DFT results

- HfTi2Al4 [I4/mmm]: WC density of states within about 0.2 eV of the Fermi level 0.740 states/eV per atom
- HfTe2 [P63mc], -2% biaxial strain in the (0001) plane: optB88-vdW calculated band gap 0.00 eV
- orthorhombic Al2In2P3As [Cmm2, no. 35]: r2SCAN volume 23.6 Å³/atom
- orthorhombic B3P2Sb [Imm2, no. 44], at 6 GPa: PET-OMat-S (machine-learned potential) mean lattice thermal conductivity at 300 K 164.6 W/(m K), mean lattice thermal conductivity at 300 K with a single isotope of each element 182.8 W/(m K)